First-principles data

When glassy Si–Te–Se (31 at.% Si, 5 at.% Te and 64 at.% Se) is calculated with r2SCAN meta-GGA (remark: a learned potential made the glass), the ε(0) is 6.018.

We ran r²SCAN+rVV10 on amorphous Sb17As11Se61S11 (remark: a learned potential made the glass) and found that its static permittivity εs is 21.0.